Simulation summary

initially clean Nb(110) after adsorption of 19.6 H atoms per nm², 0.92 nm² cell by r2SCAN+rVV10 (remark: from a provisional projection) → mean ICOHP for H-Nb pairs where the added H binds to 3 Nb -1.72 eV, ICOBI_avg (H–Nb) for added H with 3 H–Nb bonds 0.25